Simulation summary

Crystal  Space group  Functional  Result  measured
NaAgSe  Cmcm, #63  r²SCAN+rVV10  mass density 5.22 g cm⁻³; cohesive energy (E_coh) 3.00 eV/atom  -
Nb₂CI₂  R3̄m, #166  r²SCAN+rVV10  mass density 7.02 g cm⁻³; cohesive energy (E_coh) 5.18 eV/atom; density of states at the Fermi level 0.396 per eV per atom  -
LiC₂O₂  I4̄, #82  r²SCAN  mass density 2.02 g cm⁻³; energy relative to the most stable decomposition products 356 meV atom⁻¹; cohesive energy (E_coh) 5.56 eV/atom  -
LiLaSnSe₄  Ama2, #40  r²SCAN+rVV10  mass density 5.14 g cm⁻³; energy relative to the most stable decomposition products 30 meV atom⁻¹; cohesive energy (E_coh) 4.20 eV/atom  -
Sn₂SiS₄  P2₁, #4  r²SCAN+rVV10  mass density 3.83 g cm⁻³; energy relative to the most stable decomposition products 11 meV atom⁻¹; cohesive energy (E_coh) 4.05 eV/atom  Sn2SiS4 (monoclinic, P21/c): density = 3.869 g/cm³ (X-ray density)
C49 HfSi2  Cmcm  r²SCAN  mass density 8.02 g cm⁻³; energy relative to the most stable decomposition products 10 meV atom⁻¹; cohesive energy (E_coh) 5.79 eV/atom; density of states at the Fermi level 0.21 per eV per atom  density = 7.98 g/cm³ (theoretical (fully dense))
Ca₃Zn₆Ga₅  Imm2, #44  r²SCAN  mass density 5.53 g cm⁻³; energy relative to the most stable decomposition products 45 meV atom⁻¹; cohesive energy (E_coh) 2.46 eV/atom; density of states at the Fermi level 0.30 per eV per atom  -
K₄CuCl₃  Pm3̄m, #221  r²SCAN+rVV10  mass density 2.15 g cm⁻³; energy relative to the most stable decomposition products 201 meV atom⁻¹; cohesive energy (E_coh) 2.98 eV/atom  -
Bi2SiO5  Cmc21  r²SCAN  mass density 7.82 g cm⁻³; cohesive energy (E_coh) 4.91 eV/atom  -
NaLaO₂ (sodium lanthanum oxide)  P4/nmm, #129  r²SCAN  mass density 4.00 g cm⁻³; energy relative to the most stable decomposition products 115 meV atom⁻¹; cohesive energy (E_coh) 5.45 eV/atom  -
Heusler ScNi₂Ga  -  PBEsol  mass density 7.29 g cm⁻³; density of states at the Fermi level 0.59 per eV per atom  -
Mg₃ZnTe  R3m, #160  r²SCAN+rVV10  mass density 3.80 g cm⁻³; energy relative to the most stable decomposition products 262 meV atom⁻¹; cohesive energy (E_coh) 2.12 eV/atom; density of states at the Fermi level 0.41 per eV per atom  -